With optB88-vdW on rev-vdW-DF2 geometries, we obtain for an ordered monolayer of C6H6O (R-OH → RO* + ½ H2, R = phenyl) on bare Au(111) (3.92 molecules per nm², 2 per cell) (remark: not checked against measurements; noisy by about 0.05 eV; without the herringbone reconstruction) a work function of the unfunctionalized surface of 5.50 eV. With r2SCAN+rVV10 on rev-vdW-DF2 geometries, we obtain for an ordered monolayer of the thiol C12H26S (R-SH → RS* + ½ H2, R = dodecyl) on pristine Cu(110) (4.46 molecules per nm², 2 per cell) (remark: not checked against measurements) a work function of the unfunctionalized surface of 4.55 eV. Calculations on an ordered monolayer of the amine C8H19N (R-NH2 → RNH2*, R = octyl) on pristine Al(111) (3.63 molecules per nm², 1 per cell) with rev-vdW-DF2 (remark: not checked against measurements) yield a work function of the unfunctionalized surface of 4.25 eV. Calculations on an ordered monolayer of the phosphonic acid C11H25O3P (R-PO(OH)2 → RPO3H* + ½ H2, R = undecyl) on pristine Ni(111) (3.21 molecules per nm², 1 per cell) with optB88-vdW on rev-vdW-DF2 geometries (remark: not checked against measurements; noisy by about 0.05 eV) yield a work function of the unfunctionalized surface of 5.38 eV. Calculations on an ordered monolayer of the amine C8H19N (R-NH2 → RNH2*, R = octyl) on unmodified RuAl (110) surface (3.19 molecules per nm², 2 per cell) with optB88-vdW on rev-vdW-DF2 geometries (remark: not checked against measurements; r2SCAN+rVV10's magnetism here may be an artefact; noisy by about 0.05 eV) yield a work function of the unfunctionalized surface of 4.92 eV. With BEEF-vdW on rev-vdW-DF2 geometries, we obtain for an ordered monolayer of the phosphonic acid C12H27O3P (R-PO(OH)2 → RPO3H* + H*, R = dodecyl, H* on a surface anion) on unmodified RuO<sub>2</sub> (110) surface (3.4 molecules per nm², 2 per cell) (remark: not checked against measurements; r2SCAN+rVV10's magnetism here may be an artefact) a work function of the unfunctionalized surface of 5.79 eV. With optB88-vdW on rev-vdW-DF2 geometries, we obtain for an ordered monolayer of the phosphonic acid C12H27O3P (R-PO(OH)2 → RPO3H* + ½ H2, R = dodecyl) on unmodified TiC (100) surface (3.57 molecules per nm², 1 per cell) (remark: not checked against measurements; noisy by about 0.05 eV) a work function of the unfunctionalized surface of 4.71 eV. Calculations on an ordered monolayer of the phosphonic acid C6H7O3P (R-PO(OH)2 → RPO3H* + ½ H2, R = phenyl) on pristine Ir(111) (4.49 molecules per nm², 2 per cell) with r2SCAN+rVV10 on rev-vdW-DF2 geometries (remark: not checked against measurements) yield a work function of the unfunctionalized surface of 5.64 eV. With optB88-vdW on rev-vdW-DF2 geometries, we obtain for an ordered monolayer of the carboxylic acid C3H6O2 (R-COOH → RCOO* + ½ H2, R = ethyl) on bare Pt(111) (3.75 molecules per nm², 1 per cell) (remark: not checked against measurements; noisy by about 0.05 eV) a work function of the unfunctionalized surface of 6.00 eV. Calculations on an ordered monolayer of the carboxylic acid C7H6O2 (R-COOH → RCOO* + ½ H2, R = phenyl) on pristine Re(0001) (4.36 molecules per nm², 2 per cell) with optB88-vdW on rev-vdW-DF2 geometries (remark: not checked against measurements; noisy by about 0.05 eV) yield a work function of the unfunctionalized surface of 5.26 eV. With optB88-vdW on rev-vdW-DF2 geometries, we obtain for an ordered monolayer of the amine C10H6F17N (R-NH2 → RNH2*, R = 1H,1H,2H,2H-perfluorodecyl) on bare WC(0001), ending in W (3.42 molecules per nm², 1 per cell) (remark: not checked against measurements; noisy by about 0.05 eV) a work function of the unfunctionalized surface of 5.09 eV. Calculations on an ordered monolayer of the amine C4H11N (R-NH2 → RNH2*, R = butyl) on pristine Ag(111) (5.56 molecules per nm², 2 per cell) with optB88-vdW on rev-vdW-DF2 geometries (remark: not checked against measurements; noisy by about 0.05 eV) yield a work function of the unfunctionalized surface of 4.79 eV. With BEEF-vdW on rev-vdW-DF2 geometries, we obtain for an ordered monolayer of the phosphonic acid C4H11O3P (R-PO(OH)2 → RPO3H* + ½ H2, R = butyl) on pristine Ti(0001) (3.37 molecules per nm², 1 per cell) (remark: not checked against measurements; r2SCAN+rVV10's magnetism here may be an artefact) a work function of the unfunctionalized surface of 4.53 eV. With r2SCAN+rVV10 on rev-vdW-DF2 geometries, we obtain for an ordered monolayer of the thiol C10H5F17S (R-SH → RS* + ½ H2, R = 1H,1H,2H,2H-perfluorodecyl) on bare β-Mo<sub>2</sub>N-type tetragonal W<sub>2</sub>N(001) (2.18 molecules per nm², 2 per cell) (remark: not checked against measurements) a work function of the unfunctionalized surface of 3.92 eV.